Simulation summary

1. β-Ga2O3 (space group C2/m), S on O's site next to a vacancy of Ga, on the Ga site with 4 O neighbours at a mean 1.84 Å and the O site with 3 Ga neighbours at a mean 1.91 Å, net spin 0 μB at charge -1 and 1 μB at charge -2, in a metastable form at charge -1: DD-r2SCAN (remark: the same atoms are lower as another defect; a lower electronic state was found; one charge is never the lowest (negative U); such values missed their lab check) reorganization energy in charge state -1, from the optimized geometry of charge state -2 2.41 eV
2. zinc blende ZnS (space group F4̄3m), Cr_Zn, spin magnetic moments of 3 and 4 μB in charge states +1 and 0, respectively: r²SCAN (remark: such values missed their lab check) reorganization energy in charge state +1, from the optimized geometry of charge state 0 0.38 eV, mean number of phonons emitted (Huang–Rhys factor) on relaxing in charge state +1 from the charge 0 geometry 16, effective phonon energy at charge +1, +1/0 configuration coordinate 21 meV, reorganization energy in charge state 0, from the optimized geometry of charge state +1 0.40 eV, mean number of phonons emitted (Huang–Rhys factor) on relaxing in charge state 0 from the charge +1 geometry 17, effective phonon energy at charge 0, +1/0 configuration coordinate 21 meV